First-principles data

We ran r²SCAN on Fe3Ti3GeAs2 (P-62m) and found that its calculated electronic band gap is 0.00 eV. When Ca3CO14S3 (C222) is calculated with r²SCAN, the calculated electronic band gap is 6.59 eV. We ran PBE on Mn4Te3S (R3m) and found that its calculated electronic band gap is 0.48 eV. We ran HSEsol on NbCsI4Cl2 (C2) and found that its calculated electronic band gap is 1.26 eV. When Nb2CoS4 (Pc) is calculated with r2SCAN+rVV10, the calculated electronic band gap is 0.00 eV. We ran PBE on PdYbAs (P6_3/mmc) and found that its calculated electronic band gap is 0.00 eV. We ran r2SCAN+D4 on C3O3N3Cl3 (P-62m) and found that its calculated electronic band gap is 3.44 eV. We ran r²SCAN on NiMgKF7 (Imma) and found that its calculated electronic band gap is 1.99 eV.